With r²SCAN+rVV10, we obtain for polar orthorhombic (Pca21) ZrO$_{2}$ with Gd on 3.12% of the cation sites and Ta on 3.12% of the cation sites (no applied stress, one quasirandom Zr$_{30}$GdTaO$_{64}$ supercell, single-domain homogeneous reversal by way of the T phase (P4_2/nmc)) (remark: not checked against measurements) a switching barrier of 38.5 meV per formula unit, an energy of the reversed state relative to the start, with the dopants left in place of -2.4 meV per formula unit and a spontaneous polarization (half the charge switched along c) of 53.3 μC/cm².
With ωB97X-D3(BJ), we obtain for the insertion reaction MoF$_{6}$ + SiCl$_{2}$ → Mo(SiCl$_{2}$F)F$_{5}$ in the gas phase (remark: a species has a lower, rearranged form) a reaction entropy at 298 K and 1 bar of -149.7 J/(mol K) and a zero-point contribution to the reaction enthalpy of 6.9 kJ/mol.
Calculations on one Xe atom in a-SiCN:H with 21 at.% H (modeled as Si$_{46}$N$_{32}$C$_{26}$H$_{28}$) (one cell's bottleneck, 6 Si/3 C/3 N ring, center 1 Å from nearest pristine-glass atom, min. contact 2.07 Å (Xe–H)) with PBE0-D3(BJ) on r²SCAN+rVV10 geometries (remark: not checked against measurements; the glass is a bond-switching model) yield a barrier to permeation (highest point of the easiest path through the glass, relative to the free gas) of 6.86 eV and a barrier to diffusion (highest point of the easiest path through the glass, relative to the lowest site) of 6.78 eV.
With PBE0-D3(BJ) on r²SCAN+rVV10 geometries, we obtain for the reaction Si-O + H2 → Si-H + H-O of one molecule with one Si-O bond in organosilicate glass (SiCOH) with 25% of its bridges as Si-CH$_{2}$-Si (Si$_{32}$C$_{16}$O$_{48}$H$_{32}$ model) (for one representative 1.62 Å Si–O bond, attacked Si coordinated by 3 O and 1 C, leaving O by 2 Si, Si–O–Si angle 138°) (remark: barely checked against measurements; the glass is a bond-switching model; probably about 0.2 eV too low, to judge by coupled cluster on molecules) a transition-state energy (relative to the free gas and the empty glass) of 2.83 eV and an activation barrier (from the molecule's lowest state beside the bond) of 2.87 eV.
With DFT-r2SCAN, we obtain for an O atom (bonded to 4 In; 2.46 Å from the defect) at an O vacancy holding one H (charge -1; as H on metal; the missing O was bonded to 3 In and 1 Zn; nearest metals Zn at 1.8 Å, In at 1.8 Å, In at 2.2 Å, Zn at 2.9 Å and In at 3.2 Å) in amorphous oxide of In and Zn in the atomic ratio 2:1 (remark: such values missed their lab check; a learned potential made the glass; it may ionize in a larger cell; metals trap two of the electrons, and in HSE06 such forms are almost never as stable as charge +1) a quadrupole coupling C_Q of ¹⁷O of 2.78 MHz and a field-gradient asymmetry η of 0.48.
Calculations on Gd-doped wurtzite AlN with Gd on 8.33% of cation sites ((0001) epitaxial film, biaxial strain of -2%, alloy modelled by one Al$_{44}$Gd$_{4}$N$_{48}$ SQS, spatially uniform P reversal passing through hexagonal BN-like layers) with DFT (LDA) (remark: not checked against measurements) yield a switching barrier of 558.3 meV per formula unit and an energy of the reversed state relative to the start, with the dopants left in place of 0.7 meV per formula unit.
Calculations on aniline adsorbed on bare tetragonal W2N(001), of the β-Mo2N type (1.46 nm² cell) with transition-state theory on rev-vdW-DF2//r²SCAN+rVV10 (remark: not checked against measurements; its electronic state is in doubt; the slab has a lower form) yield a Arrhenius activation energy of molecular desorption (250 °C) of 3.05 eV, a log10 of the rate constant of molecular desorption in s⁻¹ (150 °C) of -17.2, a log10 of the rate constant of molecular desorption in s⁻¹ (250 °C) of -10.3, a log10 of the rate constant of molecular desorption in s⁻¹ (350 °C) of -5.6 and a log10 of the rate constant of molecular desorption in s⁻¹ (450 °C) of -2.2.
With DFT (LDA), we obtain for polar orthorhombic (Pca21) Hf0.5Zr0.5O2 with uncompensated vacancies on 1.56% of the O sites ((111) film at +2% biaxial strain, one quasi-random Hf16Zr16O63 cell) (remark: not checked against measurements) a lattice constant a of 5.241 Å, a lattice constant b of 5.039 Å and a lattice constant c of 5.038 Å.
Calculations on the reaction Hf(NH3)* + NH3(g) → Hf(NH3)2* at a top Hf atom (originally bonded to 5 F and 1 O) on F-covered amorphous HfO$_{2}$ (6.7 F atoms/nm²) (simulation cell with a 1.19 nm² cross-section parallel to the surface) with RPBE//r²SCAN+rVV10 (remark: not checked against measurements; a state may be metastable; one patch of a glass that a learned potential made; the surface is metastable, as it has a lower form) yield a reaction energy of the ligand's uptake of -0.91 eV.
Calculations on a full inhibitor layer of methanesulfonic acid (bound by MeSO3H → CH3SO3* + ½ H2) on clean Mo(110) surface (A = 1.54 nm², θ = 5.9 molecules nm⁻²) with r²SCAN+rVV10 yield a mean length of the O-Mo bonds to the surface of 2.17 Å, a mean length of the S-Mo bonds to the surface of 3.03 Å, a mean Bader charge of a molecule's largest adsorbed fragment of -0.72 e and a change in the cell's dipole moment from the uninhibited surface (positive if its positive end points outward) of 1.21 e Å.
With transition-state theory with Eckart tunneling on PW6B95-D3(BJ)//ωB97X-D3(BJ), we obtain for the gas-phase oxidative addition Rh(MeCp) + Si2H6 → Rh(MeCp)(SiH3)2 (remark: the same calculation in ωB97M-V missed its lab check on rates; in ωB97M-V at 300 °C it's limited by collisions, so only an upper bound; needs a change of spin, so may be far slower; overstated, as the saddle lies below the reactants; may be far slower at low pressure; a path in another spin may be far faster) a log10 of the rate constant in cm³ molecule⁻¹ s⁻¹ (100 °C, triplet path, high-pressure limit) of -9.5, a log10 of the rate constant in cm³ molecule⁻¹ s⁻¹ (200 °C, triplet path, high-pressure limit) of -9.4, a log10 of the rate constant in cm³ molecule⁻¹ s⁻¹ (300 °C, triplet path, high-pressure limit) of -9.4 and a log10 of the rate constant in cm³ molecule⁻¹ s⁻¹ (400 °C, triplet path, high-pressure limit) of -9.4.
With scalar-relativistic PBE0, we obtain for a pair of neutral I and Os atoms in vacuum (most stable electronic state found, E = 0 for the dissociated atoms) (remark: not checked against measurements; lacks spin-orbit coupling, which matters here) an interaction energy (2 Å apart) of 0.622 eV, an interaction energy (2.2 Å apart) of -1.867 eV and an interaction energy (2.4 Å apart) of -2.553 eV.
Calculations on a C atom (in C2H6GaO3; bonded to 2 H, O and Ga) of the adsorbed product of the step O-GaMe2* + O3 → O-GaMe(CH2-OOOH)* (earlier: GaMe3 binds at O-H and loses Me as CH4) on α-cristobalite SiO2(101) with 4.9 single silanols per nm² (coverage 0.61 per nm²) with HSE06 ΔSCF on r²SCAN+rVV10 geometries (remark: not checked against measurements; the product may have lower forms) yield a core-level C 1s binding-energy shift (relative to C bonded to 3 H and Ga in gaseous GaMe3) of 1.22 eV.
Calculations on a pair of neutral S and Br atoms in vacuum (most stable electronic state found, E = 0 for the dissociated atoms) with scalar-relativistic ωB97M-V (remark: not checked against measurements) yield an interaction energy (0.2 Å apart) of 10459.2 eV, an interaction energy (0.25 Å apart) of 6435.2 eV, an interaction energy (0.3 Å apart) of 4175.1 eV, an interaction energy (0.35 Å apart) of 2854.1 eV, an interaction energy (0.4 Å apart) of 2045.1 eV and an interaction energy (0.45 Å apart) of 1514.3 eV.
With transition-state theory on r²SCAN+rVV10, we obtain for MoCl5 adsorbed on a full inhibitor layer of acetic acid (bound by AcOH → C2H3O2* + H*; 3.2 per nm²) on clean (001) surface of C54-TiSi$_{2}$ (1.57 nm² periodic slab, gas held at 10 Pa) (remark: not checked against measurements; the slab has a lower form; with estimated vibrations) a log10 of the equilibrium fractional coverage by the intact molecule, ignoring reactions (400 °C) of -2.7.
With r²SCAN+rVV10//rev-vdW-DF2, we obtain for scission of surface-bound Al(CH$_{3}$)$_{2}$Cl into surface-bound Al(CH$_{3}$)Cl and CH$_{3}$ on Ni(111) (remark: the same calculation in rev-vdW-DF2 missed its lab check; a bond is so stretched that an adsorbate may be little more than its pieces; a pose with a barely broken bond is lower; it probably has a faster way to split; the top lies below the separated reactants or products) an activation barrier from the adsorbed reactant of -0.03 eV.
Calculations on the reaction Al(N(CH3)2)* → Al* + N(CH3)2* on Al-terminated γ-TiAl(110) with r²SCAN+rVV10//rev-vdW-DF2 (remark: this method puts whole depositions too far uphill; the slab's lower magnetic state isn't used) yield a reaction energy (each species adsorbed separately) of 0.55 eV.
Calculations on the gas-phase reaction BHCl2 → BHCl + Cl with optB88-vdW//PBE0-D3(BJ) (remark: not checked against measurements) yield a reaction enthalpy at 298 K of 496.6 kJ/mol.
Calculations on a-InGaZnO$_{4}$ (cooling rate 270 K/ps) (defect-free, melt-quenched sample 6) with r²SCAN ΔSCF (remark: such values missed their lab check; a learned potential made the glass) yield a change in the mean binding-energy difference O 1s less In 3d (relative to crystalline In2O3) of 0.21 eV, a change in the mean binding-energy difference O 1s less Ga 2p (relative to crystalline β-Ga2O3) of -0.34 eV and a change in the mean binding-energy difference O 1s less Zn 2p (relative to crystalline ZnO) of -0.32 eV.
With ωB97M-V//ωB97X-D3(BJ), we obtain for the gas-phase dissociative ionization e⁻ + Sc(SiMe3)Cl2 → ScCl2 + SiMe3⁺ + 2 e⁻ (remark: not checked against measurements) a thermochemical threshold energy at 0 K of 8.32 eV.
With HSE06 on r²SCAN geometries, we obtain for an O atom (bonded to 2 In and 2 Zn; 3.74 Å from the defect) at an O vacancy holding two H (charge 0; as two H on metals; the missing O was bonded to 3 In and 1 Zn; nearest metals In at 2.1 Å, Zn at 2.3 Å, In at 2.5 Å, In at 2.6 Å and Zn at 3.4 Å) in amorphous oxide with a metal composition of In:Ga:Zn = 1:1:2 (remark: such values missed their lab check; a learned potential made the glass; includes a lasting rearrangement of the glass) a quadrupole coupling C_Q of ¹⁷O of -1.86 MHz.
With rev-vdW-DF2//r²SCAN+rVV10, we obtain for the reaction SiH2Cl2(g) → SiHCl2* + H* (dissociative adsorption) at the two atoms of one dimer (bare Si and bare Si) on clean strained-Si (001) surface (2×1, +3.0% in-plane strain) (cell cross-section 2.51 nm² parallel to the surface) (remark: not checked against measurements) an adsorption energy before reaction (negative if bound) of -0.45 eV and a reaction energy (from the separated reactants to the product) of -2.23 eV.
With B3LYP-D4/C-PCM with no outer waters, we obtain for the [RuO$_{3}$(OH)$_{2}$]²⁻ dianion in the aqueous phase (trigonal bipyramidal, triplet) a O-H bond length of the most positive H of 0.969 Å, a zero-point energy of 89.5 kJ/mol and a coordination number of Ru of 5.
With DFT-HSE06, we obtain for a vacancy of N in wurtzite GaN (P63mc) (net spin 0 μB at charge +1 and 1 μB at charge 0) (remark: such values missed their lab check) a relaxation energy (charge +1, from the geometry of charge 0) of 0.79 eV, a Huang Rhys factor (charge +1, from the geometry of charge 0) of 27, an effective phonon energy (charge +1, along the +1/0 configuration coordinate) of 25 meV, an effective phonon energy (charge 0, along the +1/0 configuration coordinate) of 25 meV and an emission width at 0 K (hole capture at charge 0) of 0.41 eV.